In the lab, AgBr (face centered cubic, Fm-3m) shows a static permittivity of 13.1.
Q: What does BLYP give for silver monobromide (AgBr) (space group P4$_{2}$/mnm) (remark: doubtful)?
A: The static permittivity is 7.8.

Q: What does DFT (r2SCAN) give for BaCl$_{3}$S$_{3}$Sr$_{2}$Tl$_{3}$ (space group Cm) (-2% biaxial strain in the (001) plane)?
A: The static permittivity is 9.8.

Task: estimate the DFT (r2SCAN) result for BeGeNa$_{2}$SSe$_{3}$ (space group P1).
Answer: static permittivity 9.4

Q: What does DFT (r2SCAN) give for CsRbS2 (space group Pmc21)?
A: The static permittivity is 7.5.

Experiment gives unstrained SiC (α, 6H, P63mc) a static permittivity of 10.2.
Task: estimate the DFT (r2SCAN) result for 33R-carborundum (space group R3m) (+3% biaxial strain in the (0001) plane).
Answer: static permittivity 10.2

Q: What does DFT (r2SCAN) give for Cu2GaBS4 (space group #82)?
A: The static permittivity is 9.5.

Q: What does DFT (r2SCAN) give for CLaN$_{2}$O$_{2}$Y (space group P3m1)?
A: The static permittivity is 12.4.

Task: estimate the DFT-PBEsol result for Ba$_{2}$La$_{2}$O$_{2}$S$_{3}$ (space group C2/m) (on the lattice of Sr2La2O2S3).
Answer: static permittivity 13.4

Task: estimate the r²SCAN+D4 result for Ba$_{2}$H$_{6}$Zn (space group P$\bar{3}$m1) (+2.4% biaxial strain in the (0001) plane).
Answer: static permittivity 16.6

Experimentally, unstrained Mg3V2O8 (orthorhombic, Cmce) has a static permittivity of 9.1 (ceramic, microwave frequency, sintered at 1050 C).
Task: estimate the DFT (r2SCAN) result for magnesium orthovanadate (Mg$_{3}$V$_{2}$O$_{8}$) (space group Cmce) (+1% biaxial strain in the (100) plane).
Answer: static permittivity 9.2

Q: What does DFT (r2SCAN) give for CN$_{2}$O$_{2}$Y$_{2}$ (space group P$\bar{3}$m1) (+4.5% shear strain between [11-20] and [1-100])?
A: The static permittivity is 11.0.

Q: What does DFT-PBEsol give for Zn5S3Se2 (space group I-4m2)?
A: The static permittivity is 9.6.

Q: What does DFT-PBEsol give for AgAlS2 (space group R-3m)?
A: The static permittivity is 10.2.

Task: estimate the DFT (r2SCAN) result for GaO (space group Imm2) (+0.5% uniaxial strain along [010]).
Answer: static permittivity 7.7

Q: What does DFT-PBEsol give for Ba2SeS2 (space group C2/m)?
A: The static permittivity is 19.9.

Task: estimate the DFT-PBEsol result for BGa$_{2}$P$_{3}$ (space group Cmc2$_{1}$).
Answer: static permittivity 12.3